Calculated properties

Crystal	Space group	Case	Theory	Remark	Result
Rh(acac)(CO)$_2$* → Rh(CH$_3$C(O)CHC(CH$_2$)O)(CO)$_2$* + H* on Rh(111) with 11.4 preadsorbed Al atoms per nm²	-	1.57 nm² cell, acac: acetylacetonate	harmonic transition-state theory on RPBE//rev-vdW-DF2	the surface itself rearranges; a bond is so stretched that an adsorbate may be little more than its pieces; it may split as it lands; the layer has a lower arrangement that the search missed; the search may have missed a lower arrangement of the layer; may be too fast, as any rise to the separated fragments isn't counted; further bonds break past the saddle	log10 k$_f$(200 °C) in s⁻¹ 0.4; log10 k$_f$(300 °C) in s⁻¹ 2.7; log10 k$_f$(400 °C) in s⁻¹ 4.3
(0001) face of bare rhenium	-	ordered monolayer of the amine C6H7N (R-NH2 → RNH2*, R = phenyl)	rev-vdW-DF2	not checked against measurements; a small difference, which magnifies errors; at one density or more, not every molecule is bonded to the surface	differential reaction energy per molecule from 4.36 to 5.08 molecules/nm² (negative = favorable) 0.1 eV
zinc oxide	-	Ag-Al pair (Ag$_{Zn}$–Al$_{Zn}$), charge 0, C1 symmetry, local vibrational mode: the 4th highest of 8, mostly of atoms other than the defect's Al	r²SCAN	its lab check passed, but had no case like this	vibrational frequency in the harmonic approximation 663 cm⁻¹
conversion of surface-bound HCOOH to surface-bound CHOH and one O adatom on Ir(111) with acac preadsorbed at an areal density of 1.9 nm⁻²	-	1.61 nm² cell, acac: acetylacetonate	RPBE//rev-vdW-DF2	the clean surface's cell may differ in width	transition-state energy relative to that on the clean surface, both referenced to the gas phase 0.04 eV
a-InGaZnO (In:Ga:Zn = 2:3:1)	-	O atom (bonded to 1 In and 2 Ga; 2.66 Å from the defect) at an O vacancy (charge +2; the missing O was bonded to 2 In and 1 Ga; nearest metals In at 2.1 Å, In at 2.4 Å, Ga at 2.8 Å, Ga at 3.1 Å and Zn at 3.3 Å)	r²SCAN	such values missed their lab check; a learned potential made the glass; includes a lasting rearrangement of the glass	oxygen-17 quadrupolar coupling C_Q 4.83 MHz; electric field gradient asymmetry parameter 0.44
Al1 N2 Ti1	I4$_1$/amd	interstitial Br diffusion, kick-out ground state (Br substituting for N, the N ejected), highest-energy transition state for 2D diffusion within the (001) plane, 2 Al, 4 N and 3 Ti neighbours of Br, N atoms pushed off their sites	r²SCAN	rough, from a coarse k-mesh	relaxation volume 32.7 Å3
GeO$_2$ in the amorphous state	-	reaction Ge-O + HBr → Ge-Br + H-O of one molecule with one Ge-O bond, minimum over the sampled bonds of this type	r2SCAN+rVV10	this method missed its lab check on reaction energies; a learned potential made the glass; the attacked bond doesn't fully break	ΔE$_{rxn}$ (vs. free molecule + empty glass, negative = favourable) -1.12 eV
bare Ni(111)	-	ordered monolayer of the phosphonic acid C18H39O3P (R-PO(OH)2 → RPO3H* + ½ H2, R = octadecyl), 4.81 molecules per nm², 1 per cell	rev-vdW-DF2	-	tail gauche bond count 0 per cell; mean number of surface anchoring bonds 2 per molecule; average distance from the adsorbate's O to the surface Ni atoms it is bonded to 1.96 Å